First-principles data

| Crystal | System | Method | Remark | Stable charge across the gap of amorphous In2O3 [e] |
|---|---|---|---|---|
| O vacancy with added H near the amorphous HfO2/amorphous In2O3 interface | 0.6 Å into the a-In2O3 from interface 1 | r²SCAN | one site in one model; shallow levels aren't counted; the passivant doesn't stay bonded at the defect; includes a wider rearrangement of the stack | 3 |